monoclinic AgZr₂TeO₈ (space group C2/m, No. 12)
functional: DFT-r2SCAN
elastic stiffness constant C46: 0.7 GPa

Magnéli phase V₄O₇
functional: r2SCAN+U
elastic stiffness constant C44: 92.9 GPa
elastic stiffness constant C55: 107 GPa
elastic stiffness constant C66: 84.0 GPa
elastic stiffness constant C14: -10.2 GPa
elastic stiffness constant C15: -27.0 GPa
elastic stiffness constant C16: -15.8 GPa

orthorhombic ScRu₆Ga₅ (space group Immm, No. 71)
functional: DFT-r2SCAN
elastic stiffness constant C44: 116 GPa
elastic stiffness constant C55: 80.7 GPa
elastic stiffness constant C66: 105 GPa

FeRh2Pt (space group I-4m2)
functional: DFT-r2SCAN
elastic stiffness constant C11: 335 GPa
elastic stiffness constant C12: 217 GPa
elastic stiffness constant C13: 178 GPa
elastic stiffness constant C33: 345 GPa
elastic stiffness constant C44: 143 GPa
elastic stiffness constant C66: 154 GPa

Ga3Al5 (space group Cmmm)
functional: DFT-r2SCAN
elastic stiffness constant C11: 101 GPa
elastic stiffness constant C12: 68.1 GPa
elastic stiffness constant C13: 70.2 GPa
elastic stiffness constant C22: 92.3 GPa
elastic stiffness constant C23: 73.8 GPa
elastic stiffness constant C33: 87.7 GPa

monoclinic SrCoTeO₅ (space group C2/c, No. 15)
functional: r2SCAN+U
remark: elastically unstable
elastic stiffness constant C11: 131 GPa
elastic stiffness constant C12: 66.6 GPa
elastic stiffness constant C13: 73.6 GPa
elastic stiffness constant C22: 203 GPa
elastic stiffness constant C23: 88.1 GPa
elastic stiffness constant C33: 215 GPa

monoclinic Sr₂ZnInN (space group P2₁/m, No. 11)
functional: r2SCAN+rVV10
elastic stiffness constant C11: 75.8 GPa
elastic stiffness constant C12: 29.2 GPa
elastic stiffness constant C13: 33.5 GPa
elastic stiffness constant C22: 69.3 GPa
elastic stiffness constant C23: 24.2 GPa
elastic stiffness constant C33: 59.1 GPa

monoclinic Ta₂CoSi₂ (space group C2/m, No. 12)
functional: DFT-r2SCAN
elastic stiffness constant C46: 3.6 GPa

MnV2S6 (space group C2/m)
functional: r2SCAN+rVV10
elastic stiffness constant C11: 51.2 GPa
elastic stiffness constant C12: 22.5 GPa
elastic stiffness constant C13: 45.7 GPa
elastic stiffness constant C22: 148 GPa
elastic stiffness constant C23: 24.2 GPa
elastic stiffness constant C33: 72.9 GPa

LuNi4Sn (space group F-43m)
functional: DFT-r2SCAN
elastic stiffness constant C11: 220 GPa
elastic stiffness constant C12: 128 GPa
elastic stiffness constant C44: 69.6 GPa

Pd2ZrSi (space group Cmcm)
functional: DFT-r2SCAN
elastic stiffness constant C11: 244 GPa
elastic stiffness constant C12: 139 GPa
elastic stiffness constant C13: 155 GPa
elastic stiffness constant C22: 291 GPa
elastic stiffness constant C23: 96.3 GPa
elastic stiffness constant C33: 297 GPa

YHf2Pd9 (space group P4/mmm)
functional: DFT-r2SCAN
elastic stiffness constant C11: 262 GPa
elastic stiffness constant C12: 129 GPa
elastic stiffness constant C13: 128 GPa
elastic stiffness constant C33: 257 GPa
elastic stiffness constant C44: 96.9 GPa
elastic stiffness constant C66: 102 GPa